Within PET-OMat-S (machine-learned potential), HgZn3Se3Te (P3m1) (remark: without LO-TO splitting) is found to have a highest Γ-point phonon frequency of 209 1/cm.

Ni₂PtSi₄ (R3̄m) was studied in GFN1-xTB (tight binding) (remark: without LO-TO splitting), where its highest Γ-point phonon frequency equals 289 1/cm.

Within PET-OMat-S (machine-learned potential), Sn₄GeS₄Se (R3m) (remark: without LO-TO splitting) is found to have a highest Γ-point phonon frequency of 246 1/cm.

Within PET-OMat-S (machine-learned potential), Be₂Hg₃Se₄Te (R3m) (remark: without LO-TO splitting) is found to have a highest Γ-point phonon frequency of 507 1/cm.

Within EAM (force field), AlCoTi₂ (I4/mmm) (remark: doubtful: it relaxed to a cell whose proportions differ from the given one's by over 8%; without LO-TO splitting) is found to have a highest Γ-point phonon frequency of 297 1/cm.

Within rVV10, C₁₀H₈N₂O₂Se (P1̄) (remark: without LO-TO splitting) is found to have a highest Γ-point phonon frequency of 3125 1/cm.

Within DFT-LDA, hcp Mg (P6₃/mmc) (+3% biaxial strain parallel to (0001), zero out-of-plane strain) (remark: without LO-TO splitting) is found to have a highest Γ-point phonon frequency of 243 1/cm. In experiments on unstrained Mg (hcp, P63/mmc), the highest zone-centre phonon is 7.23 THz (290 K, Γ3+ mode, from force-constant fit to measured phonon data).

Within SevenNet-0 (machine-learned potential), Pd₂Li (Fd3̄m) (remark: without LO-TO splitting) is found to have a highest Γ-point phonon frequency of 300 1/cm.

InZnRbCl₆ (P312) was studied in r2SCAN meta-GGA (remark: without LO-TO splitting), where its highest Γ-point phonon frequency equals 280 1/cm.

SF₆ (Im3̄m) (under an applied pressure of 6 GPa) was studied in rev-vdW-DF2 (remark: without LO-TO splitting), where its highest Γ-point phonon frequency equals 847 1/cm.

Within MACE-MPA-0 (machine-learned potential), CoNbSi (Imma) (remark: without LO-TO splitting) is found to have a highest Γ-point phonon frequency of 432 1/cm.

Within DFT (PBEsol), Ta₂MoHfSi₄ (Pmmm) (remark: without LO-TO splitting) is found to have a highest Γ-point phonon frequency of 388 1/cm.